Calculated properties

InGaZnO$_4$ in a low-density amorphous state at 5.53 g/cm³, O atom (bonded to 1 In, 1 Ga and 2 Zn; 2.67 Å from the defect) at interstitial H (charge +1; as a hydroxyl; nearest metals Zn at 2.4 Å, In at 2.6 Å, In at 2.7 Å, Ga at 2.9 Å and In at 3.4 Å) by DFT-r2SCAN (remark: not checked against measurements; a learned potential made the glass; includes a lasting rearrangement of the glass; without the cell's charged background, about 0.2 eV higher per unit of positive charge; with the core hole its sign may differ) → O 1s binding energy shift without final-state effects, relative to the O average in the defect-free film 0.22 eV, ΔE$_B$(O 1s, initial state) with respect to the same site in the defect-free cell -0.35 eV